DFT results

At the HSE06 level, Sr substituting for La in LaAgIn5 (P4/mmm) (1 in 4) shows an electronic density of states near the Fermi level (within about 0.4 eV) of 0.399 states/eV per atom. According to HSE06, neutral H at an interstitial site (H_i) in V15Pt intermetallic (Pm-3m) (supercell size: 32 atoms) has an electronic density of states near the Fermi level (within about 0.4 eV) of 0.981 states/eV per atom. According to r2SCAN, 2H-NbS2 (P63/mmc) has an electronic density of states near the Fermi level (within about 0.4 eV) of 0.689 states/eV per atom. According to HISS, a Mg-on-Al substitution (Mg_Al) in Nb2AlC MAX phase (P63/mmc) (doped with 25% magnesium) has an electronic density of states near the Fermi level (within about 0.4 eV) of 0.322 states/eV per atom. At the EV93 level, a neutral Fe vacancy defect (Vac_Fe) (next to 4 Fe and 4 Ti) in TiFe2Ir intermetallic (F-43m) (supercell size: 32 atoms) shows an electronic density of states near the Fermi level (within about 0.4 eV) of 0.532 states/eV per atom, a near-E_F spin polarization of -17.49 %, a total magnetization of the cell of 36.84 μB and a maximum atom-resolved spin moment of 2.915 μB. According to PBEsol, a neutral Fe vacancy defect (Vac_Fe) in Ta4FePt intermetallic (P4/mcc) (supercell size: 24 atoms) has an electronic density of states near the Fermi level (within about 0.4 eV) of 0.980 states/eV per atom. At the r2SCAN level, a neutral Ga antisite on the vanadium site (Ga_V) in VCuGa2 intermetallic (P4/mmm) (supercell size: 32 atoms) shows an electronic density of states near the Fermi level (within about 0.4 eV) of 0.428 states/eV per atom. According to TM, PtPS (P213) has an electronic density of states near the Fermi level (within about 0.4 eV) of 0.487 states/eV per atom. At the vdW-DF3-opt1 level, a neutral C vacancy defect (Vac_C) in Si3C (Cmcm) (supercell size: 32 atoms) shows an electronic density of states near the Fermi level (within about 0.4 eV) of 0.148 states/eV per atom. At the AM05 level, a Cu-on-Rh substitution (Cu_Rh) in Zr6RhSn intermetallic (Pm-3) (1 of 4 replaced) shows an electronic density of states near the Fermi level (within about 0.4 eV) of 1.088 states/eV per atom. At the r2SCAN+D3(BJ)-ATM+SOC level, In substituting for Zn in Ba3Pd4Zn4 (I-42m) (1 in 12) shows an electronic density of states near the Fermi level (within about 0.4 eV) of 0.515 states/eV per atom. At the r2SCAN+SOC level, a Zn-on-Pt substitution (Zn_Pt) in filled skutterudite ThPt4Ge12 (1 of 8 replaced) shows an electronic density of states near the Fermi level (within about 0.4 eV) of 0.374 states/eV per atom. According to r2SCAN+D3(BJ)-ATM+SOC, a Ge-on-Al substitution (Ge_Al) in Sc9ZrAl2 intermetallic (P4/mmm) (1 of 4 replaced) has an electronic density of states near the Fermi level (within about 0.4 eV) of 1.264 states/eV per atom. According to r2SCAN+SOC, a Hg-on-Ga substitution (Hg_Ga) in HfTi2Ga2 intermetallic (P4/mbm) (doped with 6.25% mercury) (remark: doubtful: the cells may differ in a second way, such as a distortion that only some of them made, so their differences needn't come from the stated change) has an electronic density of states near the Fermi level (within about 0.4 eV) of 0.950 states/eV per atom. According to r2SCAN+SOC, SrRuCoAs2 (strontium ruthenium cobalt arsenide) (I-4m2) has an electronic density of states near the Fermi level (within about 0.4 eV) of 0.415 states/eV per atom. According to r2SCAN, a Co-on-Ti substitution (Co_Ti) (site 5 of 6) in Magnéli phase Ti5O9 (1 of 10 replaced) has an electronic density of states near the Fermi level (within about 0.4 eV) of 0.352 states/eV per atom, a near-E_F spin polarization of 22.13 %, a total magnetization of the cell of 4.809 μB and a maximum atom-resolved spin moment of 2.582 μB.